How well do first-principles methods describe hexagonal AmI3?

### Density
| source | value | notes |
|---|---|---|
| experiment | 6.35 g/cm³ | BiI3 type |
| r2SCAN+rVV10 | 5.91 g/cm³ | calculated |